Simulation summary

According to r2SCAN, the (010) surface plane of Sr$_{2}$FeNbO$_{6}$ (strontium iron niobate) in P2$_{1}$/c, monoclinic (11.1 Å film) (remark: not the ground state) has a specific surface energy of 1.21 J m-2.
According to HSE06, a substitutional P impurity at the O site (site 5 of 5) in PbZrO$_{3}$ (lead(II) zirconate) in Pbam, orthorhombic (1 in 24) (remark: doubtful) has an energy of substitution of 5.72 eV.
According to PBEsol, SrNiAl$_{2}$ in R3m, rhombohedral has a mean density of states in a window of roughly ±0.2 eV centred on E$_{F}$ of 0.642 states/eV per atom, an average Fermi velocity of 4.169 10⁵ m/s, an isotropic shear modulus μ (Hill approximation) of 34.26 GPa, an E$_{VRH}$ of 86.10 GPa, a c$_{11}$ of 139.0 GPa and a c$_{12}$ of 42.31 GPa.
At the PBEsol level, In$_{2}$Ga$_{2}$PSb$_{3}$ in P3m1, trigonal shows an isotropic shear modulus μ (Hill approximation) of 25.85 GPa, an E$_{VRH}$ of 66.36 GPa, a c$_{11}$ of 87.16 GPa, a c$_{12}$ of 36.81 GPa, a c$_{13}$ of 25.75 GPa and a c$_{33}$ of 109.0 GPa.
At the PBEsol level, the (10$\bar{1}$0) surface plane of KFeMo$_{2}$O$_{8}$ in P$\bar{3}$m1, trigonal (9.8 Å film) (remark: doubtful: two programs disagree under PBEsol) shows a magnetic moment per atom of 0.42 μB/atom.
At the PBEsol level, AgTl3Te2 in P21/c shows a cell parameter a of 10.98 Å, a b lattice parameter of 7.428 Å, a unit cell dimension c of 9.693 Å, a density ρ of 9.117 g cm⁻³, an avg. NN distance r$_{NN}$ of 3.019 Å and a conventional unit cell angle β of 115.9 deg.
According to r2SCAN+rVV10, the (010) surface plane of YHfNi$_{2}$Al$_{4}$ in Amm2, orthorhombic (10.1 Å film) has a mean density of states in a window of roughly ±0.2 eV centred on E$_{F}$ of 0.458 states/eV per atom.
At the HSE06 level, a neutral vacant Br site in K$_{3}$OBr in P4/mbm, tetragonal (30-atom cell, from the pure elements) (remark: doubtful: it includes the strain energy of another functional's geometry) shows an energy of formation of 4.29 eV.
At the PBEsol level, Pb substituting for Cu in Cu2SnTe3 in Imm2 (1 in 10) (remark: doubtful: it relaxed to a cell whose proportions differ from the given one's by over 8%) shows a mean density of states in a window of roughly ±0.4 eV centred on E$_{F}$ of 0.322 states/eV per atom.
At the HSE06 level, the (11$\bar{2}$0) surface plane of Nb$_{4}$AlSiC$_{2}$ in P$\bar{6}$m2, hexagonal (4.7 Å film) (remark: doubtful: it includes the strain energy of another functional's geometry) shows a specific surface energy of 2.62 J m-2.
At the HSE06 level, Ag$_{3}$Pd$_{3}$InSb in Imm2, orthorhombic shows a formation energy of -0.32 eV/atom.
According to rev-vdW-DF2, the (100) surface plane of Cd$_{3}$Zn$_{2}$Te$_{5}$ in I$\bar{4}$m2, tetragonal (8.9 Å film) has an E$_{vac}$ − E$_{CBM}$ of 3.75 eV.
At the SCAN level, InGaAl₂Se₆ in Cm, no. 8 shows a conduction-band effective mass of 0.20 m0.
At the PBEsol+U+SOC level, Cs$_{2}$MnI$_{6}$ in Fm$\bar{3}$m, cubic shows a max. atomic spin moment m$_{s}$ of 4.172 μ_B and a magnitude of the largest atomic orbital magnetic moment of 0.051 μ_B.
At the rVV10 level, a sheet of TiP2O6F2 in P-3m1 (1 layer) shows a formation energy of -2.61 eV/atom.
According to HISS, the (001) surface plane of Rb$_{3}$Mn$_{2}$Br$_{7}$ in I4/mmm, tetragonal (13.6 Å film) (remark: not the ground state) has an E$_{vac}$ − E$_{CBM}$ of 2.15 eV.
According to PET-MAD-S 1.6+D3(BJ) (machine-learned potential), a substitutional In impurity at the Ga site (next to 2 As and 2 Se) in AgGa$_{3}$As$_{2}$Se$_{2}$ in P$\bar{4}$m2, tetragonal (1 in 12) has an energy of substitution of 0.14 eV.
At the EAM (force field) level, the (110) surface plane of WCo$_{3}$Al$_{2}$ in P4/mmm, tetragonal (7.7 Å film) shows a specific surface energy of 1.77 J m-2.
At the r2SCAN level, a substitutional Cd impurity at the Au site in Y$_{3}$AuZn$_{2}$ in P$\bar{3}$m1, trigonal (1 in 6) shows a cell parameter a of 5.063 Å, a unit cell dimension c of 6.202 Å, an average distance from the dopant site to its 8 nearest neighbors of 3.165 Å and a volume change per atom of 0.750 %.
At the optPBE-vdW level, Rh$_{5}$Ge$_{3}$ in Pbam, orthorhombic shows a mean density of states in a window of roughly ±0.4 eV centred on E$_{F}$ of 0.531 states/eV per atom.
At the SevenNet-l3i5 (machine-learned potential) level, a neutral vacant Tc site in LiTcF$_{6}$ in Fm$\bar{3}$m, cubic (32-atom cell, from the pure elements) shows an energy of formation of 16.25 eV.
According to r2SCAN, the (110) surface of RuPdGa2 in P4/mmm (10.8 Å film) has an avg. NN distance r$_{NN}$ of 2.559 Å, a z$_{max}$ − z$_{min}$ of the slab's atomic positions of 8.838 Å and a shortest interatomic distance of 2.508 Å.
According to r2SCAN+SOC, a substitutional Sn impurity at the Mo site in cubic perovskite BaMoO$_{3}$ in Pm$\bar{3}$m, cubic (1 in 8) has a mean density of states in a window of roughly ±0.4 eV centred on E$_{F}$ of 0.372 states/eV per atom.
At the HSE06 level, the (010) surface of IrCo5Al6 in Cmmm (6.1 Å film) shows a mean density of states in a window of roughly ±0.2 eV centred on E$_{F}$ of 0.337 states/eV per atom.